Calculated properties

PBEsol on HSE06 geometries gives the Au_Ge defect in Ge (at the measured lattice, charge -2, spin 1/2, about Cs symmetry, nucleus: Ge with 4 Ge at 2.45 to 2.46 Å, 4.05 Å from the atom with the most spin, mean of 2 alike) (remark: not a gapped ground state in this method; sensitive to the k-mesh; the isotropic part lacks core polarization) an a_iso(⁷³Ge) of -10.7 MHz and an anisotropic ⁷³Ge hyperfine coupling constant b (A∥ = a + 2b) of -1.34 MHz.
DD-PBE0 on HSE06 geometries predicts that Ir on Ge's site in rutile GeO2 [P42/mnm] (charge 0, spin 1/2, about D2h symmetry, nucleus: Ge with 6 O at 1.88 to 1.91 Å, 3.44 Å from the atom with the most spin, mean of 4 alike) (remark: the isotropic part lacks core polarization) has an a_iso(⁷³Ge) of 0.87 MHz and an anisotropic ⁷³Ge hyperfine coupling constant b (A∥ = a + 2b) of -0.04 MHz.